Simulation summary

| formula | system | method | remark | result |
|---|---|---|---|---|
| bare monoclinic ZrO2(-111) | I atom (bonded to Hf) of intact adsorbed HfI4, coverage 0.75 per nm² | PBEsol ΔSCF on r2SCAN+rVV10 geometries | not checked against measurements | I 3d5/2 core-level shift (CLS) from the line of I bound to Hf in gas-phase HfI4 -2.33 eV |
| bare CoSi2(111), ending in a Si-Co-Si trilayer | I atom (in HfI3; bonded to Hf) of reacted HfI4 (split into HfI3 (on Co and Si) and I (on Co and Si)), coverage 0.91 per nm² | RPBE ΔSCF on r2SCAN+rVV10 geometries | not checked against measurements; other products may be lower | BE(I 3d5/2) + Φ(adsorbate-free surface) − BE(I 3d5/2, I bonded to Hf in HfI4 gas) -2.17 eV |
| bare hexagonal La2O3(0001) surface | I atom (in H2ISi; bonded to Si, and to La of the surface) of reacted SiH2I2 (split into H2ISi (on La and O) and I (on La)), θ = 0.83 nm⁻² | PBEsol ΔSCF on r2SCAN+rVV10 geometries | not checked against measurements; other products may be lower; a little less sure, as it converged slowly | I 3d5/2 core-level shift (CLS) from the line of I bound to Si in gas-phase SiH2I2 -1.54 eV |
| bare W(110) | I atom (bonded to Si, and to W of the surface; one of 2 alike) of intact adsorbed SiH2I2, coverage 0.88 per nm² | r2SCAN ΔSCF on r2SCAN+rVV10 geometries | not checked against measurements; at best metastable, as a reacted form is lower | BE(I 3d5/2) + Φ(adsorbate-free surface) − BE(I 3d5/2, I bonded to Si in SiH2I2 gas) -2.10 eV; I 3d5/2 BE shift, initial-state part (adsorbate-free surface WF added, reference: I bonded to Si in gas-phase SiH2I2) 0.82 eV; I 3d5/2 BE shift due to final-state effects, referenced to I bound to Si in SiH2I2 vapor (WF of the adsorbate-free surface added to the BE) -2.92 eV |